Simulation summary

white tin (elemental tin), (001) surface, 6.3 Å slab | DFT (r2SCAN) (remark: doubtful) | near-Fermi-level density of states (DOS, window half-width ≈ 0.2 eV): 0.549 states/eV per atom
PdBr2 (R-3m), sheet, 2 layers | rev-vdW-DF2 | near-Fermi-level density of states (DOS, window half-width ≈ 0.2 eV): 1.829 states/eV per atom
Hf2SSe2Te (Pm, monoclinic), two-dimensional crystal, 4L | PBE+D3(BJ) (remark: doubtful) | near-Fermi-level density of states (DOS, window half-width ≈ 0.2 eV): 0.102 states/eV per atom
Fe2NiNO(110) slab (I4mm, tetragonal), 5.9 Å slab | DFT (PBE) (remark: doubtful) | near-Fermi-level density of states (DOS, window half-width ≈ 0.2 eV): 0.889 states/eV per atom